{"compound": "an O vacancy near the interface of SiO2 on the polar faces of 4H-SiC", "system": "2.6 Å into the amorphous SiO2 from interface 1, the Si face, (0001), of 4H-SiC against SiO2, at a site bonded to 2 Si", "method": "DFT-r2SCAN", "remark": "one site in one model; a metastable level in HSE06; the carrier is trapped on other atoms nearby; not converged with the cell's size; the same calculation in HSE06 missed its lab check", "ε(+2/+1) − E_VBM, 4H-SiC [eV]": 0.61}